DFT results

amorphous phase of In-Ga-Zn-O with 1:2:1 cation stoichiometry, O atom (neighbours Ga at 1.89 Å (which has 4 O), Ga at 1.94 Å (5 O), Ga at 1.95 Å (4 O); 3.29 Å from the defect) at an O vacancy (charge +2; the missing O was bonded to 1 In and 2 Ga; nearest metals Ga at 2.1 Å, Ga at 2.3 Å, In at 3.2 Å, In at 3.4 Å and Ga at 3.5 Å), broadening of 1 eV, energy axis shifted so the ZnO peak matches experiment | LAK with a full core hole on r²SCAN geometries (remark: not checked against measurements; a learned potential made the glass; the structure isn't a minimum in HSE06; includes a lasting rearrangement of the glass) | absorption cross-section at the only O K-edge peak 1.36 Mb
amorphous gallium zinc oxide with an atomic Ga:Zn ratio of 5:1, O atom (neighbours Ga at 1.84 Å (which has 4 O), Ga at 1.84 Å (4 O), Zn at 2.06 Å (4 O); 2.35 Å from the defect) at an O vacancy (charge +2; the missing O was bonded to 3 Ga and 1 Zn; nearest metals Zn at 2.3 Å, Ga at 2.4 Å, Ga at 2.5 Å, Ga at 2.6 Å and Ga at 3.2 Å), broadening of 1 eV, energy axis shifted so the ZnO peak matches experiment | r²SCAN with a full core hole (remark: not checked against measurements; a learned potential made the glass; includes a lasting rearrangement of the glass) | O K-edge absorption cross section at the 1st of 3 peaks 1.04 Mb | σ_abs at O K-edge peak 2 of 3 1.21 Mb | O K-edge XANES peak cross-section (peak 3 of 3) 0.40 Mb
amorphous indium gallium oxide with an atomic In:Ga ratio of 3:1, O atom (neighbours In at 2.12 Å (which has 5 O), In at 2.22 Å (6 O), In at 2.26 Å (6 O), In at 2.26 Å (6 O); 2.33 Å from the defect) at an O vacancy (charge +2; the missing O was bonded to 2 In and 1 Ga; nearest metals Ga at 2.3 Å, In at 2.5 Å, In at 2.5 Å, Ga at 2.6 Å and In at 2.9 Å), broadening of 1 eV, energy axis shifted so the ZnO peak matches experiment | r²SCAN with half a core hole (remark: not checked against measurements; a learned potential made the glass) | O K-edge absorption cross section at the 1st of 2 peaks 1.31 Mb | σ_abs at O K-edge peak 2 of 2 0.99 Mb
amorphous gallium zinc oxide with an atomic Ga:Zn ratio of 2:1, O atom (neighbours Ga at 1.86 Å (which has 4 O), Ga at 1.86 Å (4 O), Ga at 2.04 Å (5 O)), pristine, quenched model 7, 1 eV broadening, energies calibrated against the measured ZnO peak | LAK with a full core hole on r²SCAN geometries (remark: not checked against measurements; a learned potential made the glass) | absorption cross-section at the only O K-edge peak 1.19 Mb
amorphous InGaZnO4 of low density (4.75 g/cm³), O atom (neighbours Ga at 1.85 Å (which has 4 O), In at 2.11 Å (5 O), In at 2.12 Å (6 O)), defect-free, quenched sample 8, 1 eV broadening, energy scale calibrated to ZnO's measured peak | LAK with a full core hole on r²SCAN geometries (remark: not checked against measurements; a learned potential made the glass) | O K-edge absorption cross section at the 1st of 3 peaks 0.91 Mb | σ_abs at O K-edge peak 2 of 3 0.83 Mb | O K-edge XANES peak cross-section (peak 3 of 3) 0.46 Mb
amorphous indium gallium oxide with an atomic In:Ga ratio of 1:1, O atom (neighbours Ga at 1.96 Å (which has 4 O), Ga at 2.00 Å (4 O), In at 2.15 Å (5 O), In at 2.23 Å (6 O); 2.98 Å from the defect) at an O vacancy (charge +2; the missing O was bonded to 1 In and 2 Ga; nearest metals In at 2.2 Å, Ga at 2.4 Å, Ga at 2.8 Å, In at 2.9 Å and In at 3.4 Å), broadening of 1 eV, energy axis shifted so the ZnO peak matches experiment | LAK with a full core hole on r²SCAN geometries (remark: not checked against measurements; a learned potential made the glass; includes a lasting rearrangement of the glass) | O K-edge absorption cross section at the 1st of 2 peaks 1.95 Mb | σ_abs at O K-edge peak 2 of 2 0.66 Mb
amorphous In-Ga-Zn oxide (In:Ga:Zn = 2:3:1), O atom (neighbours Ga at 1.83 Å (which has 4 O), Ga at 1.91 Å (5 O), Zn at 1.91 Å (4 O); 1.79 Å from the defect) at an O vacancy (charge +2; the missing O was bonded to 1 In, 1 Ga and 1 Zn; nearest metals Zn at 1.7 Å, Ga at 1.9 Å, In at 2.3 Å, Ga at 3.5 Å and Ga at 3.8 Å), 1 eV broadening, energy scale calibrated to ZnO's measured peak | LAK with a full core hole on r²SCAN geometries (remark: not checked against measurements; a learned potential made the glass) | O K-edge absorption cross section at the 1st of 3 peaks 1.29 Mb | σ_abs at O K-edge peak 2 of 3 0.64 Mb | O K-edge XANES peak cross-section (peak 3 of 3) 0.43 Mb
amorphous indium gallium oxide with an atomic In:Ga ratio of 2:1, O atom (neighbours Ga at 1.90 Å (which has 5 O), In at 2.13 Å (5 O), In at 2.23 Å (6 O), In at 2.52 Å (7 O)), pristine, quenched model 7, 1 eV broadening, energies calibrated against the measured ZnO peak | r²SCAN with half a core hole (remark: not checked against measurements; a learned potential made the glass) | O K-edge absorption cross section at the 1st of 3 peaks 1.05 Mb | σ_abs at O K-edge peak 2 of 3 0.87 Mb | O K-edge XANES peak cross-section (peak 3 of 3) 0.52 Mb
amorphous In-Ga-Zn oxide (In:Ga:Zn = 2:1:3), O atom (neighbours Zn at 1.92 Å (which has 4 O), In at 2.04 Å (5 O), In at 2.06 Å (6 O)), defect-free, quenched sample 1, 1 eV broadening, energy scale calibrated to ZnO's measured peak | r²SCAN with half a core hole (remark: not checked against measurements; a learned potential made the glass) | O K-edge absorption cross section at the 1st of 3 peaks 0.71 Mb | σ_abs at O K-edge peak 2 of 3 0.66 Mb | O K-edge XANES peak cross-section (peak 3 of 3) 1.09 Mb
amorphous In-Ga oxide (In:Ga = 1:5), O atom (neighbours Ga at 1.85 Å (which has 4 O), Ga at 1.99 Å (5 O), In at 2.25 Å (6 O)), defect-free, quenched sample 4, 1 eV broadening, energy scale calibrated to ZnO's measured peak | r²SCAN with half a core hole (remark: not checked against measurements; a learned potential made the glass) | O K-edge absorption cross section at the 1st of 4 peaks 0.91 Mb | σ_abs at O K-edge peak 2 of 4 0.88 Mb | O K-edge XANES peak cross-section (peak 3 of 4) 0.98 Mb | photoabsorption cross-section σ at O K-edge peak 4 of 4 0.44 Mb
amorphous gallium zinc oxide with an atomic Ga:Zn ratio of 1:1, O atom (of a hydroxyl; neighbours Ga at 1.89 Å (which has 4 O), Ga at 2.15 Å (5 O); H at 0.999 Å; 1.0 Å from the defect) at interstitial H (charge +1; as a hydroxyl; nearest metals Ga at 2.4 Å, Zn at 2.6 Å, Zn at 2.6 Å, Ga at 2.6 Å and Zn at 2.7 Å), broadening of 1 eV, energy axis shifted so the ZnO peak matches experiment | LAK with a full core hole on r²SCAN geometries (remark: not checked against measurements; a learned potential made the glass) | O K-edge absorption cross section at the 1st of 3 peaks 0.85 Mb | σ_abs at O K-edge peak 2 of 3 1.39 Mb | O K-edge XANES peak cross-section (peak 3 of 3) 0.38 Mb